First-principles data

Calculations on the gas-phase dissociative ionization e⁻ + Ru(allyl)(cod) → Ru(allyl)⁺ + cod + 2 e⁻ (cod: 1,5-cyclooctadiene) with r²SCAN-D4//ωB97X-D3(BJ) (remark: not checked against measurements) yield a thermochemical threshold at 0 K of 9.90 eV.
With r²SCAN-D4//ωB97X-D3(BJ), we obtain for the gas-phase dissociative ionization e⁻ + YEtCl2 → YEtCl⁺ (rearranged) + Cl + 2 e⁻ (remark: not checked against measurements) a thermochemical threshold at 0 K of 11.19 eV.